Ti3Mo2Rh intermetallic (space group P4/mmm) was studied in WC, where its electronic DOS in a window of about ±0.4 eV centered on the Fermi energy equals 1.026 states/eV per atom.
Within DFT (PBEsol), In substituting for Si (4-fold site) in Ca2MgPt4Si3 (space group P-4m2) (1 in 12) is found to have an electronic DOS in a window of about ±0.4 eV centered on the Fermi energy of 0.489 states/eV per atom.
Zn substituting for Ge (site 3 of 3) in Sr4SiGe3 (space group Pmm2) (1 in 12) was studied in SG4, where its electronic DOS in a window of about ±0.4 eV centered on the Fermi energy equals 0.428 states/eV per atom.
molybdenum chromium carbide (Mo2Cr3C2) (space group C2/m) was studied in OFR2, where its electronic DOS in a window of about ±0.4 eV centered on the Fermi energy equals 0.698 states/eV per atom.
Within SOGGA, a neutral missing Al atom in BaAu2AlSn intermetallic (space group P4/nmm) (periodic cell with 30 atoms) is found to have an electronic DOS in a window of about ±0.4 eV centered on the Fermi energy of 0.435 states/eV per atom.
Within r2SCAN meta-GGA, Hf at the La position in LaPd2Au intermetallic (space group Pmma) (sublattice concentration 1/8) is found to have an electronic DOS in a window of about ±0.4 eV centered on the Fermi energy of 0.382 states/eV per atom.
Within DFT (PBEsol), WNi3 intermetallic (space group Pm-3n) is found to have an electronic DOS in a window of about ±0.4 eV centered on the Fermi energy of 0.409 states/eV per atom, a G_Hill of 55.94 GPa, a modulus of elasticity (Hill average) of 157.0 GPa, an elastic constant C11 of 503.3 GPa, an elastic constant C12 of 153.9 GPa and an elastic constant C44 of 19.52 GPa.
Sc9Al3N2 (space group P-3m1) was studied in DFT-LDA, where its electronic DOS in a window of about ±0.4 eV centered on the Fermi energy equals 0.773 states/eV per atom.
Within r2SCAN+SOC, CaIrGaSn intermetallic (space group Cmc2_1) is found to have an electronic DOS in a window of about ±0.4 eV centered on the Fermi energy of 0.422 states/eV per atom.
A neutral missing Ti atom (site 4 of 4) in zirconium niobium titanium silicide (ZrNbTi6Si8) (space group P2/m) (periodic cell with 32 atoms) was studied in HSE06 hybrid DFT, where its electronic DOS in a window of about ±0.4 eV centered on the Fermi energy equals 0.418 states/eV per atom.
A neutral Te vacancy in Pd4Ag3Te (space group I4/mmm) (32-atom cell) was studied in DFT (PBEsol), where its electronic DOS in a window of about ±0.4 eV centered on the Fermi energy equals 0.390 states/eV per atom.
TiPtNi3Al5 intermetallic (space group P1) was studied in HSE06 hybrid DFT, where its electronic DOS in a window of about ±0.4 eV centered on the Fermi energy equals 0.321 states/eV per atom.
A neutral Nb-on-Hf antisite in Hf2NbAl (space group Cmcm) (32-atom cell) was studied in HISS, where its electronic DOS in a window of about ±0.4 eV centered on the Fermi energy equals 0.660 states/eV per atom.
Within DFT (PBEsol), IrPt4Ni7 intermetallic (space group P-3m1) is found to have an electronic DOS in a window of about ±0.4 eV centered on the Fermi energy of 1.481 states/eV per atom, a spin polarization near the Fermi level of -41.81 %, a G_Hill of 115.3 GPa, a modulus of elasticity (Hill average) of 300.6 GPa, an elastic constant C11 of 451.5 GPa and an elastic constant C12 of 189.8 GPa.
Si at the Ga position in Sc6InGa intermetallic (space group P4/mmm) (sublattice concentration 1/4) was studied in DFT (PBEsol), where its electronic DOS in a window of about ±0.4 eV centered on the Fermi energy equals 1.348 states/eV per atom.
A Ti substitutional in α-cobalt (space group P6_3/mmc) (sublattice concentration 1/36) was studied in r2SCAN meta-GGA (remark: doubtful), where its electronic DOS in a window of about ±0.4 eV centered on the Fermi energy equals 0.826 states/eV per atom, its spin polarization near the Fermi level equals -66.63 %, its total spin moment per cell equals 57.24 μ_B and its maximum atom-resolved spin moment equals 1.774 μ_B.
Within DFT (PBEsol), a neutral interstitial H atom in Y6As5Bi (space group C2/m) (periodic cell with 36 atoms) is found to have an electronic DOS in a window of about ±0.4 eV centered on the Fermi energy of 0.161 states/eV per atom.
Within HSE06 hybrid DFT, a neutral N vacancy (next to 5 Mo and 1 V) in Ti2VMo5N4 (space group Pmm2) (24-atom cell) is found to have an electronic DOS in a window of about ±0.4 eV centered on the Fermi energy of 0.403 states/eV per atom.
Within DFT (PBEsol), Cu4In3Sn (space group Pmm2) is found to have an electronic DOS in a window of about ±0.4 eV centered on the Fermi energy of 0.312 states/eV per atom.
Within SOGGA, a neutral missing Pt atom in Pt3Cu5 intermetallic (space group R-3m) (periodic cell with 32 atoms) is found to have an electronic DOS in a window of about ±0.4 eV centered on the Fermi energy of 0.556 states/eV per atom.
Mo at the Hf position (next to 6 Hf and 8 Mn) in Hf3Mn2Ir intermetallic (space group P4/mmm) (doped with 16.7% molybdenum) was studied in LDA (VWN), where its electronic DOS in a window of about ±0.4 eV centered on the Fermi energy equals 0.565 states/eV per atom, its total spin moment per cell equals 0.000 μ_B and its maximum atom-resolved spin moment equals 0.000 μ_B.
SnSiC2 (space group R3m) was studied in r2SCAN+D3(BJ), where its electronic DOS in a window of about ±0.4 eV centered on the Fermi energy equals 0.073 states/eV per atom.
Within r2SCAN+rVV10, Co at the Ir position in RuIr3 intermetallic (space group Pm-3m) (sublattice concentration 1/24) is found to have an electronic DOS in a window of about ±0.4 eV centered on the Fermi energy of 0.860 states/eV per atom, a spin polarization near the Fermi level of -1.62 %, a total spin moment per cell of 2.357 μ_B and a maximum atom-resolved spin moment of 1.931 μ_B.
U3Pt3Sn4 intermetallic (space group I-43d) was studied in DFT (PBEsol) (remark: not the ground state), where its electronic DOS in a window of about ±0.4 eV centered on the Fermi energy equals 2.107 states/eV per atom, its spin polarization near the Fermi level equals 46.12 % and its maximum atom-resolved spin moment equals 0.930 μ_B.